[PBEsol ΔSCF on r2SCAN geometries] baddeleyite-type hafnia, nearest-neighbor Si_{Hf}–Si_{Hf} pair, charge -2, atom: Si with 3 O at 1.76 to 1.81 Å, part of the defect (remark: such values missed their lab check; the frozen core may make Si's shifts 10 to 20% too large): Si 2p binding energy minus that of silicon substituting for hafnium in charge state 0 = -2.80 eV
[RPBE//rev-vdW-DF2] CHCHCCCHCHC on the (100) surface of iridium (remark: the same calculation in rev-vdW-DF2 missed its lab check): ΔE_form (ref. CH₄(g) and H₂(g)) = 8.30 eV
[ωB97M-V/C-PCM//B3LYP-D4] the aqueous cleavage of the Si-Si bond of SiH(SiH3)2-SiH3 (a cluster model of silicon) by HF2⁻, 6 further explicit waters, etchant at 1 mol/L, associative path (remark: this method missed its lab check; rough, as its top isn't a saddle): ΔG‡ at 25 °C (maximum rise in G from the reactants or any prior minimum) = 127.5 kJ mol⁻¹, log10 of the Eyring rate constant per bond (s⁻¹) at 25 °C and 1 M etchant = -9.5
[r²SCAN] indium zinc oxide (amorphous, 1 In per 3 Zn), Zn atom (bonded to 4 O; 3.85 Å from the defect) at an O vacancy (charge +2; the missing O was bonded to 4 Zn; nearest metals Zn at 1.8 Å, Zn at 1.9 Å, Zn at 2.0 Å, Zn at 2.1 Å and Zn at 3.0 Å) (remark: such values missed their lab check; a learned potential made the glass): ⁶⁷Zn NQCC (C_Q) = -21.0 MHz, η_Q = 0.59
[PBE0-D3(BJ)/SMD//B3LYP-D4] aqueous-phase attack of H2O on the oxide of SiGe (modeled by the Ge(OH)₃-OSiH₃ cluster) with rupture of the Ge–O bond, associative reaction in pure water with 4 more waters included explicitly (remark: this method missed its lab check; in ωB97M-V/SMD it lies below a neighboring minimum, so is no barrier from that side): relative Gibbs energy of TS1 (Ge-O formation, 25 °C, separated reactants taken as zero) = 34.0 kJ mol⁻¹, free energy of the second transition state (2 hydrogen transfers) with respect to the isolated reactants at 25 °C = 47.6 kJ mol⁻¹, ΔG(TS3, H transfer) vs. separated reactants at 25 °C = 48.4 kJ mol⁻¹, relative Gibbs energy of TS4 (Ge-O bond breaking, 25 °C, separated reactants set to zero) = 40.8 kJ mol⁻¹
[B3LYP-D4/C-PCM] Ge-Si bond breaking by HF(aq) in SiGe modeled as a GeH₂(SiH₃)-SiH₃ cluster, cluster-continuum, 1 added explicit waters, etchant at 1 M, direct pathway without adduct intermediate (remark: this method missed its lab check; a lower path may exist; ωB97M-V's barriers for Ge and SiGe are far above those from measured etch rates): increase in Gibbs energy at 25 °C across the pair of points setting the barrier in ωB97M-V = 254.7 kJ mol⁻¹
[HSE06] 1T-hafnium disulfide, vanadium dopant on a Hf site (remark: this method missed its lab check on levels): ZPL energy for electron capture by the 0 charge state = 1.47 eV, structural relaxation energy after a defect of charge 0 captures an electron = 0.47 eV, average vibrational quantum for electron capture by a centre of charge 0 = 37 meV, lower-bound Huang-Rhys factor for capture of an electron by the defect with charge 0 = 12.9, classical barrier for nonradiative electron capture in the 0 charge state = 0.53 eV, emission peak energy for radiative electron capture in charge state 0 = 1.00 eV
[PBEsol] α-cristobalite SiO2(101) with 4.9 single silanols per nm², band of the Si-O stretch of OH bonded to Si (mixed with the bend of OH bonded to Si; motion of the slab's own bonds; 6 modes per cell) at the reacting site before the step O-H* + SiMe3(OEt) → O-SiMe2(OEt)* + CH4, 1.6 nm² cell (remark: such values missed their lab check in r2SCAN+rVV10): intensity-weighted mean harmonic frequency = 906 cm-1
[HSE06 on r2SCAN+rVV10 geometries] P21/c ZrO₂ with 6.25% of the cations replaced by Ga, charge-balanced by O vacancies at 1.56% site concentration, in-plane lattice fixed to the polar phase's (001) plane at -2% biaxial strain, most stable orientation of this phase, one Zr₃₀Ga₂O₆₃ special quasirandom structure (remark: not checked against measurements): energy relative to the polar orthorhombic Pca2_1 film = -45.1 meV per formula unit
[r²SCAN] Ag diffusion along the coincidence interface of Cu(111) with N-terminated TiN(111), matched at 4:3 surface cells, rotated by 30°, TiN strained by -2.4% and -2.4% (remark: this method missed its lab check; an idealized interface): relative energy of substitutional Ag, referenced to the most stable Ag state there = 0.00 eV, E(Ag_Cu + V_Cu pair) − E(most stable Ag state there) = 0.12 eV
[r²SCAN] indium zinc oxide (amorphous, 2 In per 1 Zn), In atom (bonded to 5 O; 3.83 Å from the defect) at interstitial H (charge -1; as H on metal; nearest metals In at 1.8 Å, In at 1.9 Å, In at 3.0 Å, In at 3.4 Å and Zn at 3.7 Å) (remark: such values missed their lab check, which had only other elements; a learned potential made the glass; usually not the lowest form at this charge; includes a lasting rearrangement of the glass): ¹¹⁵In quadrupolar coupling constant C_Q = -191 MHz, η_Q = 0.52
[r²SCAN] amorphous In-Ga-Zn oxide (In:Ga:Zn = 1:2:1), 99 O atoms, defect-free, quenched sample 7 (remark: not checked against measurements; a learned potential made the glass): mean initial-state 1s binding energy of the 15 O atoms bound to 2 Ga and 1 Zn minus that of all O atoms = 0.14 eV, mean initial-state 1s binding energy of the 3 O atoms bound to 2 Ga and 2 Zn minus that of all O atoms = 0.43 eV, site-averaged O 1s binding energy shift ΔE_B neglecting final-state effects for the 6 atoms with a first coordination shell of 3 Ga, relative to the overall O average = 0.14 eV, mean initial-state 1s binding energy of the 5 O atoms bound to 3 Ga and 1 Zn minus that of all O atoms = 0.31 eV, mean initial-state 1s binding energy of the 9 O atoms bound to 2 In and 1 Ga minus that of all O atoms = -0.20 eV, mean initial-state 1s binding energy of the 4 O atoms bound to 2 In and 2 Ga minus that of all O atoms = -0.08 eV
[r2SCAN ΔSCF] amorphous ZrO₂ layer between (001)-oriented TiN electrodes with an additional 5.2 oxygen atoms per square nanometre, Zr atom (bonded to 6 O at 2.08 to 2.25 Å and 1 N at 2.72 Å; 1.9 Å from the defect's centre; 2.7 Å into the amorphous ZrO2 from the electrode's outer plane) at an O vacancy (2.0 Å into the amorphous ZrO2 from the electrode's outer plane) in a stack (remark: atoms' shifts narrowly missed their lab check; one small model of the interface; includes a wider rearrangement of the stack; atoms move off their sites; the defect has rebonded away from its first site; a final state screened by an electron from the metal, up to 1 eV under the poorly screened one; the shift's zero is unsure by a few tenths of an eV): Zr 3d XPS chemical shift from the mean binding energy 3–5.5 Å from the metal electrode in defect-free amorphous ZrO₂ = 0.16 eV
[HSE06 on r2SCAN geometries] Sb₂Te₃ (antimony(III) telluride), PKA on the Sb sublattice, tetradymite-type (R-3m), 6-fold Te coordination of the PKA, 140 atoms, 0 K, r2SCAN+rVV10 lattice constants, PKA direction [-1 0.39 0.61 0.14] in four-index hexagonal notation, 19° from the nearest PKA→neighbour bond vector, passing 1.0 Å from the Te atom 2.8 Å along its path, one run with E_PKA = 20.6 eV (remark: not checked against measurements): stored energy of the relaxed damage = 1.02 eV
[HSE06] hexagonal lanthana, point defect Co_{La}, charge 0, spin 2, about Cs symmetry, nucleus: La with 7 O at 2.36 to 2.73 Å, 3.9 Å from the atom with the most spin, mean of 2 alike: net spin within the atom's Voronoi cell = 0.004 electrons, atomic p spin population ρ_p (PAW sphere) = 0.001 electrons, d-orbital spin population in the atom's PAW sphere = 0.001 electrons, f component of the site's PAW-sphere spin magnetisation = 0.001 electrons
[PBEsol on HSE06 geometries] a-Hf₀.₅Zr₀.₅O₂/a-SiO₂ stack, interstitial H (charge -1; 3.0 Å into the amorphous Hf0.5Zr0.5O2 from the interface; nearest its centre are H at 0.0 Å, Zr at 2.0 Å and Zr at 2.1 Å) in a stack (remark: atoms' shifts narrowly missed their lab check; one small model of the interface): initial-state contribution to the defect-induced O 1s binding-energy shift of an atom 2.7 Å from the defect's center = -0.05 eV, initial-state contribution to the defect-induced O 1s binding-energy shift of an atom 2.8 Å from the defect's center = -0.13 eV, initial-state contribution to the defect-induced O 1s binding-energy shift of an atom 3.1 Å from the defect's center = -0.20 eV, defect-induced initial-state O 1s binding-energy shift averaged over 3 atoms 3.5 Å from the defect center = -0.14 eV, initial-state contribution to the defect-induced Zr 3d binding-energy shift of an atom 3.6 Å from the defect's center = -0.14 eV, initial-state contribution to the defect-induced O 1s binding-energy shift of an atom 3.7 Å from the defect's center = -0.26 eV
[LDA] antipolar orthorhombic (Pbca) ZrO2 with Zn on 3.12% of the cation sites and compensating vacancies on 1.56% of the O sites, clamped to the polar phase's (001) plane at 0% biaxial strain, in its own lowest orientation, one quasi-random Zr31ZnO63 cell (remark: not checked against measurements): energy relative to the polar orthorhombic Pca2_1 film = -8.2 meV per formula unit
[PBEsol ΔSCF on r2SCAN+rVV10 geometries] Pd(111) (clean surface), Si atom (in SiH; bonded to H, and to 3 Pd of the surface) of the adsorbed product of the step SiH4 → SiH3* + H*, adsorbed at a surface density of 0.95 × 10¹⁴ per cm² (remark: not checked against measurements; the product may have lower forms): XPS chemical shift of Si 2p3/2 vs. Si bonded to 4 H in SiH₄(g) (adsorbate-free surface work function added) = -1.78 eV
[HSE06] 4H-silicon carbide, pair made of a vanadium dopant on a Si site and a Sc dopant on a Si site, energetically preferred configuration in each charge state (remark: its two charges lie on unlike sites or axes; not checked against measurements): (1+/0) charge transition level above the VBM = 0.05 eV, shift per unit pressure of the (+1/0) defect level measured from the valence band edge, E_T − E_V = 3 meV/GPa, d(E_C − E_T)/dp, +1/0 level = -1 meV/GPa
[G0W0@ωB97X-D3(BJ)//ωB97X-D3(BJ)] gaseous GaBr3(C2H4), name: tribromo(ethylene)gallium: ionisation energy of occupied level 1, counted from the highest, degenerate levels grouped = 10.5 eV
[rev-vdW-DF2] elementary step N₂H₄* → NH₂NH* + H* on EtCp-covered Rh(111) (1.9 EtCp nm⁻²), lateral cell area: 1.57 nm² (remark: not checked against measurements): reaction energy for separately adsorbed reactants and products = -0.30 eV
[r2SCAN on HSE06 geometries] Ge (germanium), point defect Au_{Ge}, at the measured lattice, charge 0, spin 1/2, about Cs symmetry, nucleus: Ge with 4 Ge at 2.44 to 2.45 Å, 4.0 Å from the atom with the most spin, mean of 2 alike (remark: sensitive to the k-mesh): net spin within the atom's Voronoi cell = 0.017 electrons
[LAK on r2SCAN geometries] indium zinc oxide (amorphous, 1 In per 1 Zn), O atom (bonded to 1 In and 3 Zn; 3.88 Å from the defect) at an O vacancy with one H 3.6 Å away (charge -1; as H on metal; the missing O was bonded to 1 In and 3 Zn; the metals nearest to the vacant site are In at 2.0 Å, Zn at 2.1 Å, In at 2.4 Å, In at 2.6 Å and Zn at 3.1 Å) (remark: such values missed their lab check; a learned potential made the glass; it may ionize in a larger cell; metals trap two of the electrons, and in HSE06 such forms are almost never as stable as charge +1): ¹⁷O quadrupolar coupling constant C_Q = 1.67 MHz
[HSE06 (relaxed in HSE06) + transition-state theory with r2SCAN prefactors] interstitial hydrogen in amorphous InGaZnO₄, 168-atom supercell, sample 2 (remark: a learned potential made the glass; the activation energy is too high, to judge by measurements): base-10 logarithm of the diffusivity prefactor D_0 in cm²/s in the +1 charge state, 100–400 °C = -2.3
[optB88-vdW//rev-vdW-DF2] W(CH₃)₆(g) + NH₃(g) → W(s) + HCN(g) + 5 CH₄(g) (remark: this method missed its lab check, putting depositions too far uphill): ΔE_el for the reaction = -3.91 eV, Gibbs free energy change at 200 °C for gaseous reactants and products each at 1 bar = -6.52 eV, Gibbs free energy change at 300 °C for gaseous reactants and products each at 1 bar = -7.03 eV, Gibbs free energy change at 400 °C for gaseous reactants and products each at 1 bar = -7.52 eV
[rev-vdW-DF2//r2SCAN+rVV10] Cl-terminated Si(100)-(2×1) (one Cl per dimer atom), etch step (*Si)2(*SiCl)SiCl + CF3(g) → (*Si)(*SiCl)SiCl(CF3) + *Si• (CF3• breaking the Si-Si back bond), 1.18 nm² slab model (remark: r2SCAN+rVV10 missed its lab check on barriers; a higher saddle may lie on the way; a lower path may exist; semilocal DFT tends to lower or remove radicals' barriers): activation energy from the adsorbed state = 0.80 eV, ΔE_TS vs. isolated reactants = 0.68 eV, reverse barrier height = 0.90 eV, overall activation energy (maximum energy increase from any state to any subsequent state) = 0.80 eV
[ωB97M-V/SMD//B3LYP-D4] the aqueous cleavage of the Si-O bond of Si(C6H5)(OH)2-OSiH3 (a cluster model of a low-k film or a silane's monolayer) by water, 3 further explicit waters, in pure water, associative path (remark: this method missed its lab check): ΔE_elec of the reactant complex vs. separated reactants = -50.2 kJ mol⁻¹, electronic energy of the first transition state (Si-O bond formation) relative to the separated reactants = -4.0 kJ mol⁻¹, electronic energy of the first intermediate (adduct) relative to the separated reactants = -5.5 kJ mol⁻¹, TS2 electronic energy (H transfer, vs. free reactants) = 34.7 kJ mol⁻¹, E_el(INT2, adduct) − E_el(separated reactants) = 25.9 kJ mol⁻¹, ΔE‡_elec (separated reactants → TS3, Si–O bond rupture with H transfer) = 26.7 kJ mol⁻¹
[HSE06 on r2SCAN geometries] indium gallium oxide (amorphous, 1 In per 5 Ga), O atom (bonded to 3 Ga; 2.74 Å from the defect) at an O vacancy holding one H (charge -1; as H on metal; the missing O was bonded to 1 In and 2 Ga; nearest metals Ga at 1.6 Å, Ga at 2.0 Å, In at 2.2 Å, Ga at 3.3 Å and Ga at 3.3 Å) (remark: such values missed their lab check; a learned potential made the glass; metals trap two of the electrons, and in HSE06 such forms are almost never as stable as charge +1): ¹⁷O quadrupolar coupling constant C_Q = 4.73 MHz
[PBEsol ΔSCF on r2SCAN+rVV10 geometries] clean (110) surface of RuAl, C atom (bonded to 2 H and 2 C; one of 2 alike) of intact adsorbed BuSH, adsorbed at a surface density of 1.00 × 10¹⁴ per cm² (remark: not checked against measurements; at best metastable, as a reacted form is lower; the hole is probably overscreened in this small cell; a charge-transfer final state, so the main line may lie higher): core-level C 1s binding-energy shift (relative to C bonded to 2 H and 2 C in gaseous BuSH, the higher in binding energy of 2 such, after adding the adsorbate-free surface's work function) = -0.54 eV
[r2SCAN ΔSCF on r2SCAN+rVV10 geometries] clean (10-10) surface of AlN, N atom (in C2H6N; bonded to H and 2 C, and to Al of the surface) of reacted Sn(NMe2)4 (split into C4H12N2Sn (on Al and N), C2H6N (on Al and N) and C2H6N (on Al)), adsorbed at a surface density of 0.59 × 10¹⁴ per cm² (remark: its lab check passed, but had no case like this; other products may be lower): N 1s binding energy (referenced to the vacuum level of the adsorbate-free surface, calibrated to one measured line) = 405.29 eV, N 1s core-level shift with respect to the substrate line = 4.18 eV, initial-state component of the N 1s binding energy shift with respect to the substrate line = 3.47 eV, N 1s XPS shift due to final-state effects, measured from the substrate's own peak = 0.71 eV
[r2SCAN-D4/SMD//B3LYP-D4] Si–H bond cleavage in the silicon cluster model Si(SiH₃)₃-H by HF₂⁻ in aqueous solution, associative path, 1 extra explicit water, 1 M etchant (remark: this method missed its lab check; no saddle was found, so a constrained structure stands in for it; with so few waters the separated reactants lie too high, so the etchant seems too reactive): Gibbs free energy of TS2 (Si–H bond cleavage with H transfer) relative to the separated reactants at 25 °C = 88.4 kJ mol⁻¹
[r²SCAN] tetragonal Hf₀.₅Zr₀.₅O₂ in P42/nmc with Al at 6.25% and Ti at 3.12% of the cation sites and O vacancies at 1.56% of the O sites for charge neutrality, zero stress, one Zr₁₅Hf₁₄Al₂TiO₆₃ special quasirandom structure (SQS) (remark: not checked against measurements; the tetragonal cell is distorted, and is tetragonal only on average): smallest pseudocubic lattice constant = 5.063 Å, median of the three pseudocubic lattice parameters = 5.069 Å, longest pseudocubic lattice parameter = 5.218 Å